Computed values

## dissociation step *RhCl(CO)2 → *RhCl(CO) + *CO on Zn/Rh(111) with 15.9 Zn atoms per nm² already on the surface, 1.01 nm² cell
rev-vdW-DF2 results
remark: this method missed its lab check on clean surfaces' barriers
energy of the transition state relative to the gas-phase reactant: -1.23 eV
energy of the transition state less that on the clean surface, both relative to the gas: 2.05 eV

## reaction HCl* → Cl* + H* on Si-terminated IrSi(011) (axes b < a < c) precovered with 5.1 OH per nm², 1.57 nm² cell
rev-vdW-DF2 results
remark: this method missed its lab check on clean surfaces' barriers; any barrier to entering the layer is left out
energy of the transition state relative to the gas-phase reactant: -0.30 eV

## H loss from adsorbed SiH3N(CH3)2 to give SiH2N(CH3)2* and H* on the Ni/Si termination of NiSi(111) after preadsorption of 2.6 PF3/nm², 1.16 nm² cell
rev-vdW-DF2 results
remark: this method missed its lab check on clean surfaces' barriers; the saddle has no imaginary mode on a rigid slab; the layer rearranges into a higher form than its reference, and a lower one may exist
energy of the transition state relative to the gas-phase reactant: -0.75 eV

## reaction HCOOH* → HCO* + OH* on Ru(0001) precovered with 1.3 dmbd per nm², 1.59 nm² cell, dmbd: 2,3-dimethylbutadiene
RPBE//rev-vdW-DF2 results
remark: any barrier to entering the layer is left out
energy of the transition state relative to the gas-phase reactant: 0.43 eV

## the reaction Si2Cl6* → SiCl2SiCl3* + Cl* on Ni-terminated δ-Ni2Si(100) (axes b < a < c) precovered with 1.9 CH2CHCH2 per nm², 1.05 nm² cell
RPBE//rev-vdW-DF2 results
remark: any barrier to entering the layer is left out; the saddle is mainly another motion than the bond's breaking
energy of the transition state relative to the gas-phase reactant: 1.36 eV

## HCHO* decomposition to HCO* + H* over Mo(110) in the presence of coadsorbed ethylcyclopentadienyl (EtCp) at 2.3 nm⁻², 1.75 nm² cell
r²SCAN+rVV10//rev-vdW-DF2 results
remark: the same calculation in rev-vdW-DF2 missed its lab check on clean surfaces' barriers; any barrier to entering the layer is left out
energy of the transition state relative to the gas-phase reactant: -1.95 eV

## SiH3Cl* dissociation into SiH2Cl* and H* on Si-terminated TaSi2(10-12) with 7.9 preadsorbed Br atoms per nm², 1.53 nm² cell
RPBE//rev-vdW-DF2 results
remark: the layer has a lower arrangement that the search missed; the surface itself rearranges; may include a further rebuilding of the surface
energy of the transition state relative to the gas-phase reactant: 1.96 eV

## the reaction IrCl(CO)3* → IrCl(CO)2* + CO* on Ir(111) precovered with 15.5 Zn per nm², 1.03 nm² cell
rev-vdW-DF2 results
remark: this method missed its lab check on clean surfaces' barriers; the barrier may be too high, as the path starts above the reactants' lowest state; the path may rise further; only an estimate, as no saddle converged; further bonds break past the saddle
energy of the transition state relative to the gas-phase reactant: -0.04 eV